{"compound": "cubic potassium bismuthide", "space_group": "#225", "method": "HSE06@PBE", "computed minimum direct energy gap [eV]": 0.735}